Crystal	Space group	Method	Remark	ΔE_mix vs. Pmn21 Li3PSe4 and Pmn21 Li3PTe4 [meV atom⁻¹]
Li3PTe2Se2	Pc, No. 7	DFT (LDA)	doubtful: it includes the strain energy of another functional's geometry	5.779
Li6P2Te7Se	Pm, No. 6	PET-OMat-S (machine-learned potential)	doubtful: the cell and its end members may not have kept one structure	1.574